DFT results

At the r²SCAN molecular dynamics level, one impact of a neutral 25 eV Ar atom on reconstructed β-Si3N4(0001) without any termination (target at 0 K, bombarded at normal incidence, line of incidence 1.78 Å from N (0.8 Å below the surface) and 0.46 Å from Si (1.9 Å below), depth zero at the highest host atom, negative on the vacuum side) (remark: one trajectory, not a mean) shows a potential energy change at 1.2 fs of -0.03 eV, a potential energy change at 7.1 fs of 0.11 eV, a potential energy change at 13.1 fs of 1.02 eV, a potential energy change at 19.2 fs of 4.14 eV, a potential energy change at 26.4 fs of 12.57 eV and a potential energy change at 28.3 fs of 14.28 eV. At the r²SCAN molecular dynamics level, one impact of a neutral 50 eV Ar atom on HfO2(-111) (monoclinic, clean surface) (θ = 30°, impact parameters 1.97 Å to O at 1.0 Å below the top and 0.48 Å to Hf at 1.5 Å below the top, T = 0 K, depth z positive into the slab from the highest host atom, z < 0 above it) (remark: one trajectory, not a mean) shows a potential energy change at 27.9 fs of 35.11 eV, a potential energy change at 40.9 fs of 4.73 eV, a potential energy change at 52.3 fs of 9.54 eV, a potential energy change at 58 fs of 11.38 eV, a potential energy change at 69.4 fs of 13.84 eV and a potential energy change at 110.6 fs of 14.56 eV. At the r²SCAN molecular dynamics level, one impact of a neutral 15 eV He atom on uncovered W(100) substrate (projectile launched perpendicular to the surface, aimed to miss top-layer tungsten by 1.18 Å and tungsten 1.5 Å deep by 1.37 Å, 0 K substrate, depths taken from the highest host atom, negative above it) (remark: one trajectory, not a mean) shows a potential energy change at 436.4 fs of 10.23 eV. At the r²SCAN molecular dynamics level, the recoil ejection of H from the surface of HBr-modified Si(100) (6.8 HBr nm⁻² added to the bare p(2×2) buckled-dimer surface) (T = 0 K, cell area A = 1.18 nm², E_recoil = 4.032 eV, outward and ⊥ surface, H bound to 1 surface Si, height −1.61 Å relative to the topmost atom, single trajectory) shows a potential energy change at 31.17 fs of 3.69 eV.